| formula | case | theory | remark | result |
|---|---|---|---|---|
| MoOCl4 adsorbed on Mo(110) already carrying 14.3 Zn adatoms per square nanometre | 1.12 nm² of surface per periodic cell | optB88-vdW//rev-vdW-DF2 | the same calculation in rev-vdW-DF2 missed its lab check on clean surfaces; an adsorbed state may be short-lived; it may split as it lands; it binds differently on the clean surface | change in adsorption energy from the clean surface (positive if weaker) 3.36 eV |
| oxygen vacancy near the a-HfO2/a-InGa3Zn2O8 interface | 0.7 Å into the amorphous InGa3Zn2O8 from interface 1, total charge +1, reaction: H in the O vacancy → the vacancy + H on a nearby anion | hybrid DFT (HSE06) | one path at one site in one model; not checked against measurements | forward barrier 0.85 eV; reverse barrier 1.18 eV; reaction energy (final less initial state) -0.34 eV |
| single O2 molecule in an interstitial position in amorphous InGaZnO4 cooled from the melt at 3 K/ps | at a site beside a void where it rests at charge 0 as a triplet O2 molecule, with O bonded to Zn at 2.25 Å, and O bonded to In at 2.52 Å | HSE06 (relaxed in HSE06) | a learned potential made the glass; not checked against measurements, and a related check on crystals missed; one site in one model | effective correlation energy U 0.50 eV |
| hydrolysis of the Si–C bond of Si(OSiH3)2(OH)-CH3 (a low-k organosilicate cluster model) in aqueous solution | 3 additional explicit water molecules, pure water, associative mechanism | LC-ωPBE-D3(BJ)/SMD//B3LYP-D4 | this method missed its lab check; the change with temperature is unreliable | log10 of the Eyring rate per bond in s⁻¹ (80 °C, in pure water) -19.2; log10 of the Eyring rate per bond in s⁻¹ (160 °C, in pure water) -15.1 |
| hydroxylated anatase TiO2(001), with 4.7 terminal OH per nm² | N atom (in C6H19N2Si, which has no bond to the surface; bonded to H, 2 C and Si; donating an H bond to O) of reacted SiMe2(NMe2)2 (turned into C6H19N2Si (with H from the slab, with no bond to the surface)), coverage 0.78 per nm² | PBEsol ΔSCF on r²SCAN+rVV10 geometries | its lab check passed, but had no case like this; the real surface's full reconstruction is left out; other products may be lower | core-level N 1s binding energy (from the vacuum level of the adsorbate-free surface, calibrated to one measured line) 406.34 eV |
| amorphous HfO2 with 6.7 OH per nm² | methoxo(methyl)bis(methylcyclopentadienyl)hafnium adsorbed on a full inhibitor layer of butylphosphonic acid (bound by BuPO3H2 + OH* → PC4H10O3* + H2O; 3.3 per nm²), less one molecule per cell,, 1.19 nm² cell, gas at 10 Pa | transition-state theory on ωB97M-V//r²SCAN+rVV10 | not checked against measurements; one patch of a glass that a learned potential made; with estimated vibrations | log10 of the equilibrium fractional coverage by the intact molecule, ignoring reactions (250 °C) -2.7 |
| gaseous GeHBr | name: bromogermylene | PBE0-D3(BJ)//ωB97X-D3(BJ) | - | vertical ionization energy 9.32 eV |
| otherwise hydrogen-terminated Si(001) 2x1 surface | reaction SiH2CH3* → SiH* + CH4(g) (elimination from an adsorbed fragment; the group's CH3 leaves with one of its own H atoms) at the two atoms of one dimer (Ge-SiH2CH3 and Ge-H), cell cross-section 2.36 nm² parallel to the surface | rev-vdW-DF2//r²SCAN+rVV10 | not checked against measurements | activation barrier 2.61 eV; reverse barrier (from the adsorbed products) 1.13 eV |